Calculated properties

amorphous Ga-Zn oxide (Ga:Zn = 2:1), O atom (bonded to 1 Ga and 2 Zn at 1.82 to 1.96 Å), defect-free, quenched sample 1 by LAK on r2SCAN geometries (remark: such values missed their lab check; a learned potential made the glass) => quadrupole coupling C_Q of ¹⁷O -4.20 MHz
CF2 adsorbate on the (101) surface of α-cristobalite SiO2 with a single silanol coverage of 4.9 per nm², undissociated, 0.61 molecules/nm² by HSE06-D3//r2SCAN+rVV10 (remark: the same calculation in r2SCAN+rVV10 missed its lab check; at best metastable, as a reacted form is lower in r2SCAN+rVV10) => adsorption energy (negative if bound) -0.37 eV
the gas-phase reaction AlH2Ph → AlH + C6H6 by ωB97M(2)//PBE0-D3(BJ) (remark: not checked against measurements) => activation enthalpy at 298 K (one step) 306.3 kJ/mol
polar orthorhombic O2Zr, N interstitial by r2SCAN with HSE06 band edges (remark: a lower state may be missing; a further charge may be stable) => highest stable charge 3 e, lowest stable charge -3 e
Si, Cl interstitial complexed with S on a lattice site, charge 0, spin 1/2, about Cs symmetry, nucleus: Si with 3 Si at 2.30 to 2.31 Å, with the most spin by HSE06 hybrid DFT (remark: the isotropic part lacks core polarization) => principal ²⁹Si hyperfine value (smallest in size) -38.4 MHz, principal ²⁹Si hyperfine value (middle in size) -39.0 MHz, principal ²⁹Si hyperfine value (largest in size) -194 MHz
clean (001)-oriented monoclinic HfO2 surface, O atom (in ClMoO2; bonded to Mo, and to Hf of the surface) of reacted MoO2Cl2 (split into ClMoO2 (on Hf and O) and Cl (on Hf)), adsorbed at an areal density of 0.95/nm² by PBEsol ΔSCF on r2SCAN+rVV10 geometries (remark: not checked against measurements; the surface is metastable, as it has a lower form; other products may be lower) => core-level O 1s binding-energy shift (relative to O bonded to Mo in gaseous MoO2Cl2) -2.07 eV
gaseous Ru(C2H4)⁻, doublet, anion of: (ethylene)ruthenium by ωB97M-V//ωB97X-D3(BJ) (remark: spin-contaminated) => electronic energy of the quartet relative to the doublet 0.20 eV
aqueous [VCl6]⁻, octahedral, singlet by ωB97M-V/SMD//B3LYP-D4 with 12 explicit outer waters => total intrinsic atomic orbital charge on the outer waters -0.06 e